Simulation summary

We ran r2SCAN+rVV10 on the etch step (*O)2Si(OH)2 + H2O(g) → (*O)Si(OH)3 + *OH (H2O breaking the Si-O back bond, with a neighbouring group of the surface as the proton's relay; once the site has reacted with 1 H2O) on amorphous SiO2 with 1.4 × 10¹⁴ free OH groups/cm² (at the Si atom initially coordinated to four O atoms at 1.61, 1.62, 1.63 and 1.63 Å, breaking the 1.63 Å bond, 1.45 nm² supercell) (remark: one patch of a glass that a learned potential made; one site of one small amorphous model; the surface is metastable, as it has a lower form) and found that its ZPE correction to the activation energy from the adsorbed state is -0.10 eV, its transition-state ZPVE relative to that of the separated reactants is 0.02 eV, its ZPE correction to E_ads (before reaction) is 0.12 eV and its change in zero-point energy from the separated reactants to the product is 0.12 eV.